NaGdMgWO6 in P21 by r2SCAN (remark: without LO-TO splitting) => highest Γ-point phonon frequency 865 cm⁻¹
HgCd2Se2S in Cmc21, no. 36, holes by HSE06+SOC => peak relaxation-time-normalized power factor at 300 K with S at least 100 μV K⁻¹ in absolute value 5.6 ×10¹⁰ W/(m K² s), peak relaxation-time-normalized power factor at 600 K with S at least 100 μV K⁻¹ in absolute value 21 ×10¹⁰ W/(m K² s)